Computed values

[DD-PBE0 on HSE06 geometries] m-HfO₂, complex formed by a tungsten dopant on a hafnium site and a scandium dopant on a hafnium site, charge -1, spin 1, about C1 symmetry, nucleus: W with 7 O at 1.99 to 2.21 Å, part of the defect and with the most spin: site spin magnetisation (Voronoi-cell integration) = 1.500 electrons
[r²SCAN on HSE06 geometries] 4H-SiC [P6₃mc, No. 186], complex formed by a chlorine dopant on a carbon site and a boron dopant on a silicon site, 4H polytype, charge -1, spin 1/2, on the hexagonal site of C and the quasi-cubic site of Si, about C1 symmetry, nucleus: C with 4 Si at 1.83 to 1.90 Å, 1.83 Å from the atom with the most spin: site spin magnetisation (Voronoi-cell integration) = 0.031 electrons